First-principles data

Within r²SCAN+D3(BJ), Ga1 Ge1 Sb1 Se1 [#156] is found to have a compression modulus of 28 GPa.
Cu1 Fe2 Ru9 [#123] (ε_biax = +0.75% in the (001) plane) was studied in DFT (r2SCAN) (remark: doubtful), where its V/N equals 13 A^3/atom.
As2 S2 Se1 [#160] ((0001) plane strained biaxially by +1%, remaining dimensions unchanged) was studied in PBEsol+D3, where its electron effective mass equals 0.17 m0.
Within DFT (LDA), Kr [P63/mmc] is found to have a V/N of 38 A^3/atom.